At the r²SCAN on r²SCAN+rVV10 geometries level, an isolated slab with 5 metal-atom layers built from bulk P21/c HfO2 in the (111) orientation (4 O removed per 49 Å² of each surface, with 2 F added in place of each) (remark: not checked against measurements) shows a surface formation energy (mean of both faces, relative to the crystal and free HF and H2O at 0 K) of -0.9 J m⁻², an E_form referenced to monoclinic P21/c bulk and free molecular HF and H2O at 0 K of -261.4 meV per cation, a reaction energy ΔE_r of the pristine film with HF, releasing H2O, per O replaced by 2 F (negative if favourable) of -1.781 eV and an absolute vacuum-level difference between the two surfaces of 0.00 eV.
According to one-shot HSE06 on r²SCAN+rVV10 orbitals and geometries, a free-standing (001) slab of antipolar orthorhombic (Pbca) ZrO2 with 6 cation layers (planes indexed using lattice constants 10.1, 5.3, 5.1 Å, after adsorption of 5 H2O on each face of the 53 Å² cell) (remark: the same calculation in r2SCAN+rVV10 missed its lab check) has a surface formation energy (mean of both faces, relative to the crystal and free H2O at 0 K) of -0.2 J m⁻² and a mean H2O uptake energy per molecule, relative to the adsorbate-free film (negative if downhill) of -1.265 eV.